First-principles data

PBE+D3 predicts that Cd4SnSiO8 (P2/m, no. 10) has a formation enthalpy of -1.68 eV per atom.
GGA-PBEsol predicts that Pb substituting for Ag (site 5 of 5) in Ag5HgSn2 (Pm) (20% Pb) has a mean density of states in a window of roughly ±0.4 eV centred on EF of 0.364 states/eV per atom.
GGA-PBEsol predicts that a NiRhCuAl(110) slab (Pmm2, no. 25) (4.3 Å film) has a theoretical energy band gap of 0.00 eV.
SevenNet-0 (machine-learned potential) predicts that substitutional Ca on the Na site (CaNa) in NaCrSe2 (R-3m, no. 166) (1 in 7) has a ΔE_sub of -1.50 eV.
r2SCAN+D4 gives a thin (11-20)-oriented layer of InGaAlAs3 (about 8 Å thick (on the ordered crystal's own axes)) an ionization potential of 5.33 eV.
SevenNet-0+D3(BJ) (machine-learned potential) gives YIn2Cu3O6 (C2/m, no. 12) a bulk modulus K of 127 GPa.
HSE06@PBE gives an α-Ga2O3(0001) slab (4.5 Å film) an ionization potential of 7.45 eV.
GGA-PBEsol predicts that a thin (0001)-oriented layer of ThCd3 (about 10 Å thick, with Zn for the outermost Cd) has a mean nearest-neighbor separation of 2.856 Å, a distance between the outermost atomic planes of 7.051 Å and a nearest-neighbour distance from a substitution site to the rest of the slab of 2.918 Å.
GGA-PBEsol gives NdCo2Ge2 (I4/mmm, no. 139) (remark: not the ground state) a mean density of states in a window of roughly ±0.2 eV centred on EF of 1.414 states/eV per atom, a near-EF spin polarization of 56.48 % and a maximum local spin moment of 3.011 Bohr magnetons.
rVV10 predicts that neutral S on the Te site (STe) in Al4TeSeS2 (P3m1, no. 156) (72-atom cell, from the pure elements) has an energy of formation of -1.87 eV.
DFT-LDA predicts that substitutional Sn on the Al site (SnAl) (site 1 of 3) in Al2O3 (R-3, no. 148) (1 in 16) has a ΔE_sub of 7.52 eV.
MACE-MPA-0 (machine-learned potential) gives a zinc-blende InN(110) slab (5.4 Å film) a surface energy γ of 1.35 J/m2.
rSCAN gives Sb substituting for Ti in Ba2NbTiO6 (P4/mmm) (1 in 4) (remark: doubtful: it includes the strain energy of another functional's geometry) a ΔE_sub of 6.71 eV.
GGA-PBEsol gives ordered CdTe0.75Se0.25 (P-43m, no. 215) a Γ-point frequency of the computational cell's topmost phonon branch of 165.9 cm-1 and an E_mix (ref. CdTe and CdSe, both F-43m) of 9.787 meV per atom.
GGA-PBE predicts that a neutral N vacancy in ScV2N2Br (P-6m2) (24-atom cell) has a mean density of states in a window of roughly ±0.4 eV centred on EF of 0.729 states/eV per atom, a total magnetic moment per cell of 0.000 Bohr magnetons and a maximum local spin moment of 0.000 Bohr magnetons.
GGA-PBEsol gives Ta substituting for Ti in Ba2TiRuO6 (Fm-3m) (1 in 4) a mean density of states in a window of roughly ±0.4 eV centred on EF of 0.323 states/eV per atom, a near-EF spin polarization of -51.12 %, a total magnetic moment per cell of 6.997 Bohr magnetons and a maximum local spin moment of 0.927 Bohr magnetons.
r²SCAN gives substitutional Bi on the Pb site (BiPb) in a sheet of PbI2 (1 in 12) an ionization potential of 4.01 eV.
PET-OMat-S (machine-learned potential) gives neutral La on the Ga site (LaGa) in rhombohedral LaGaO3 (R-3c, no. 167) (30-atom cell, from the pure elements) an energy of formation of -0.73 eV.
WC predicts that substitutional Pt on the Cu site (PtCu) (4-fold site) in Cu4SnAs10 (R3m, no. 160) (1 in 8) (remark: doubtful: it includes the strain energy of another functional's geometry) has a ΔE_sub of 0.11 eV.
GGA-PBEsol gives a wolframite-type ZnWO4(010) slab (11.6 Å film) an electron affinity (EA) of 4.40 eV.
MEAM (force field) gives MnFeNi (Pmmm) a lowest optical phonon frequency at Γ (imaginary shown as negative) of 86.92 cm-1.
GGA-PBE gives a B1 ZnO(001) slab (8.7 Å film) an ionization potential of 5.21 eV. In the lab, ZnO (P63mc) shows an ionisation energy of 7.82 eV (photothreshold).
CHGNet 0.3.0 (machine-learned potential) gives a fcc Co(110) slab (7.3 Å film) a surface energy γ of 1.70 J/m2. In experiments on Co (Fm-3m), the mean surface energy is 2.282 J/m² (high temperature, near melting point).
r²SCAN gives W substituting for Ti in C54 TiSi2 (Fddd) (1 in 12) (remark: doubtful: it includes the strain energy of another functional's geometry) a ΔE_sub of 0.58 eV.
GGA-PBEsol predicts that PtPdSi (P-62m) has a single-crystal elastic constant C33 of 239.7 GPa and a single-crystal elastic constant C44 of 103.1 GPa.
MS2 gives a neutral Zr-on-Ge antisite in ZrGeO4 (Cmmm) (24-atom cell, from the pure elements) (remark: doubtful: it includes the strain energy of another functional's geometry) an energy of formation of -5.34 eV.
GGA-PBEsol predicts that an In2Hf2O7(010) slab (C2/m, no. 12) (13.5 Å film) has a mean nearest-neighbor separation of 1.982 Å, a slab thickness between the outermost nuclei of 12.65 Å and a closest atom–atom distance of 1.912 Å.
MS2 predicts that a 4H-SiC(10-10) slab (10.7 Å film, hydrogen-capped) has an electron affinity (EA) of 2.37 eV.
r²SCAN gives a two-dimensional crystal of 4Hb-TaSe2 (3 layers) a mean density of states in a window of roughly ±0.2 eV centred on EF of 0.551 states/eV per atom.
GGA-PBE predicts that a thin (110)-oriented layer of NiAl (about 10 Å thick, with Sn for the outermost Al) has a mean density of states in a window of roughly ±0.2 eV centred on EF of 0.545 states/eV per atom.
GGA-PBE predicts that a ThCr2Si2-type SrCo2P2(101) slab (10.6 Å film) has a mean density of states in a window of roughly ±0.2 eV centred on EF of 0.639 states/eV per atom.
GGA-PBE gives an AuCuSn2(11-20) slab (P-6m2, no. 187) (6.5 Å film) a mean density of states in a window of roughly ±0.2 eV centred on EF of 0.455 states/eV per atom.